First-principles data

Task: estimate the r2SCAN result for Ta3V4Sn (P4/mmm).
Answer: mean Bader effective charge QB of Ta -0.15 e, mean Bader effective charge QB of V 0.34 e and mean Bader effective charge QB of Sn -0.91 e

Task: estimate the r2SCAN result for sodium heptafluoroniobate (No. 15).
Answer: mean Bader effective charge QB of Na 0.92 e, mean Bader effective charge QB of Nb 3.16 e and mean Bader effective charge QB of F -0.72 e

Task: estimate the r2SCAN result for Sc5Mg4Pd2 (Pbam).
Answer: mean Bader effective charge QB of Sc 1.16 e, mean Bader effective charge QB of Mg 0.03 e and mean Bader effective charge QB of Pd -2.96 e

Q: What does r2SCAN give for Ni5Si3 (No. 15)?
A: The mean Bader effective charge QB of Ni is -0.33 e and the mean Bader effective charge QB of Si is 0.55 e.

Q: What does r²SCAN+rVV10 give for K2GdCl5 (No. 62)?
A: The mean Bader effective charge QB of K is 0.86 e, the mean Bader effective charge QB of Gd is 2.11 e and the mean Bader effective charge QB of Cl is -0.77 e.

Task: estimate the r²SCAN+rVV10 result for Ba2ZnSe3 (No. 62).
Answer: mean Bader effective charge QB of Ba 1.45 e, mean Bader effective charge QB of Zn 0.75 e and mean Bader effective charge QB of Se -1.21 e

Q: What does r²SCAN+U give for La4Mn5Si4O22 (No. 12)?
A: The mean Bader effective charge QB of La is 2.26 e, the mean Bader effective charge QB of Mn is 1.85 e, the mean Bader effective charge QB of Si is 3.32 e and the mean Bader effective charge QB of O is -1.44 e.

Q: What does r²SCAN+rVV10 give for C8H22I4N2Pb (P21/c)?
A: The mean Bader effective charge QB of N is -1.12 e, the mean Bader effective charge QB of H is 0.14 e, the mean Bader effective charge QB of Pb is 1.01 e, the mean Bader effective charge QB of C is 0.09 e and the mean Bader effective charge QB of I is -0.62 e.

Task: estimate the r2SCAN result for CaTa2Ir2 (No. 139).
Answer: mean Bader effective charge QB of Ca 1.42 e, mean Bader effective charge QB of Ta 1.27 e and mean Bader effective charge QB of Ir -1.98 e

Task: estimate the r2SCAN result for Ti12PtSn3 (Pmmm).
Answer: mean Bader effective charge QB of Ti 0.68 e, mean Bader effective charge QB of Pt -2.85 e and mean Bader effective charge QB of Sn -1.79 e

Task: estimate the r²SCAN+rVV10 result for Pd3TiSe4 (No. 215).
Answer: mean Bader effective charge QB of Pd 0.02 e, mean Bader effective charge QB of Ti 1.56 e and mean Bader effective charge QB of Se -0.41 e

Q: What does r2SCAN give for Y2NbPt4Ge3 (P-4m2)?
A: The mean Bader effective charge QB of Y is 1.82 e, the mean Bader effective charge QB of Nb is 1.31 e, the mean Bader effective charge QB of Pt is -1.32 e and the mean Bader effective charge QB of Ge is 0.11 e.